{"compound": "amorphous 28.7B2O3–52.9SiO2–18.4P2O5 (mol%)", "method": "r2SCAN+rVV10", "remark": "a learned potential made the glass", "mass density ρm [g/cc]": 2.255, "E-modulus [GPa]": 48.836, "mean coordination of the cations": 3.709, "average bond distance [Å]": 1.517, "formation energy per atom [eV atom⁻¹]": -2.594}
{"compound": "amorphous Ca70La30", "method": "r2SCAN meta-GGA", "remark": "a learned potential made the glass; some cells are partly ordered", "dens. [g/cc]": 2.78}
{"compound": "amorphous 68.3ZrO2–22La2O3–9.8HfO2 (mol%)", "method": "r2SCAN+rVV10", "remark": "a learned potential made the glass", "mass density ρm [g/cc]": 6.008, "E-modulus [GPa]": 109.973, "mean coordination of the cations": 6.580, "average bond distance [Å]": 2.269, "formation energy per atom [eV atom⁻¹]": -3.715}
{"compound": "amorphous 81.3Ta2O5–13.1TiO2–5.6Ga2O3 (mol%)", "method": "r2SCAN+rVV10", "remark": "a learned potential made the glass", "mass density ρm [g/cc]": 7.017, "E-modulus [GPa]": 86.431, "mean coordination of the cations": 5.455, "average bond distance [Å]": 1.943, "formation energy per atom [eV atom⁻¹]": -2.987}
{"compound": "amorphous 47.1Al2O3–32.4SrO–10.3HfO2–10.3SiO2 (mol%)", "method": "r2SCAN+rVV10", "remark": "a learned potential made the glass", "dens. [g/cc]": 3.86}
{"compound": "Fe39Co31B30 metallic glass", "method": "r2SCAN meta-GGA", "remark": "a learned potential made the glass", "mass density ρm [g/cc]": 7.531, "mean coordination number (MCN)": 11.985, "average bond distance [Å]": 2.384, "formation energy per atom [eV atom⁻¹]": -0.030}
{"compound": "amorphous 51.8In2O3–30Ga2O3–18.2SnO2 (mol%)", "method": "r2SCAN+rVV10", "remark": "a learned potential made the glass", "dens. [g/cc]": 6.36}
{"compound": "amorphous 56SnO2–29.7ZnO–14.3In2O3 (mol%)", "method": "r2SCAN+rVV10", "remark": "a learned potential made the glass", "dens. [g/cc]": 6.44}
{"compound": "a-Si0.59Mg0.28Zr0.08Y0.05O1.34N0.237", "method": "r2SCAN+rVV10", "remark": "a learned potential made the glass", "dens. [g/cc]": 3.12}
{"compound": "amorphous Si67Ta24Y9 oxynitride with 18% N", "method": "a learned potential", "ρ_mass [g/cc]": 3.955, "number density [atoms/nm³]": 69.128, "average cation CN": 4.453}
{"compound": "amorphous 73.4SiO2–26.6B2O3 (mol%)", "method": "r2SCAN+rVV10", "remark": "a learned potential made the glass; the cells have voids", "dens. [g/cc]": 2.08}
{"compound": "amorphous 77.3SnO2–22.7Al2O3 (mol%)", "method": "r2SCAN+rVV10", "remark": "a learned potential made the glass", "mass density ρm [g/cc]": 5.582, "E-modulus [GPa]": 137.012, "mean coordination of the cations": 5.447, "average bond distance [Å]": 1.987, "formation energy per atom [eV atom⁻¹]": -2.216}
{"compound": "amorphous Ge27Se56Te17", "method": "r2SCAN+rVV10", "remark": "a learned potential made the glass", "dens. [g/cc]": 4.42}
{"compound": "amorphous 30.5Bi2O3–25.8Ta2O5–43.8HfO2 (mol%)", "method": "r2SCAN+rVV10", "remark": "a learned potential made the glass", "dens. [g/cc]": 8.73}
{"compound": "amorphous Ni60Fe13B12Si10Cr5", "method": "r2SCAN meta-GGA", "remark": "a learned potential made the glass", "dens. [g/cc]": 7.81}
{"compound": "a-Hf0.88Si0.12O0.8N0.8", "method": "r2SCAN+rVV10", "remark": "a learned potential made the glass", "dens. [g/cc]": 9.51}